DFT results

| Formula | Space group | System | Method | Remark | Result | lab value |
|---|---|---|---|---|---|---|
| rhombohedral ordered Ga₀.₂₅Al₀.₇₅As | R3m | - | LDA | - | length of lattice vector a 3.982 Å; unit cell dimension c 38.99 Å; ρ 4.190 g/cc; average nearest-neighbor distance ⟨dNN⟩ 2.437 Å; min. internuclear distance 2.432 Å | - |
| hexagonal ScSn₃ | P6₃/mmc | neutral point defect Sc_Sn, Sc-rich environment, 24 atoms per supercell | PBEsol | - | E_form -1.6 eV | - |
| InSn | P4/mmm | - | PBEsol | doubtful: the cell and its end members may not have kept one structure | ΔE_mix vs. I4/mmm In and I4/mmm Sn 6.004 meV/atom | - |
| TaW2Si6 | C2/m | Hf substituting for Ta, 1 in 5 | r2SCAN | - | length of lattice vector a 8.564 Å; b-axis lattice constant 3.225 Å; unit cell dimension c 9.743 Å; ⟨d⟩ from the doped site to its 10 NNs 2.692 Å; volume change per atom 0.663 % | - |
| tetragonal HfO₂ | - | - | HSE06@PBE | - | computed band gap 6.4 eV | HfO2 (monoclinic, P21/c): band gap 5.7 eV |
| orthorhombic ordered Ge₀.₅Si₀.₅O₂ | Cmmm | neutral point defect Ge_Si, supercell size: 48 atoms | HSE06@PBE | - | computed maximum gap around the Fermi energy 4.571 eV; computed electronic gap between occupied and empty levels 4.571 eV | - |
| monoclinic ThS₃ | P2₁/m | - | r²SCAN+D3(BJ) | - | mean nearest-neighbour distance of S 2.348 Å | - |
| chalcopyrite-type ZnSnSb₂ (110) surface | - | 8.9 Å thick | HSEsol | - | electron affinity 4.4 eV | - |